Simulation summary

rutile GeO2 (P42/mnm) with Mo/(Mo+Ge) = 2.08% (7.5×10²⁰ cm⁻³), neutral dopants arranged periodically, fixed undoped r2SCAN cell, without spin-orbit interaction by r2SCAN (remark: not checked against measurements; other states lie between the host-like edges) -> calculated gap between the doped cell's filled and empty bands (at the sampled k-points) 0.552 eV
β-Ga2O3 (C2/m) with As on 1.67% of the Ga sites (6.3×10²⁰ cm⁻³), periodic array of neutral dopants, site beside 6 O, at the undoped r2SCAN lattice, site symmetry m, no spin-orbit coupling by LAK on r²SCAN geometries (remark: not checked against measurements; another form is close in energy, and other methods may prefer it; other states lie between the host-like edges) -> calculated gap between the doped cell's filled and empty bands (at the sampled k-points) 1.729 eV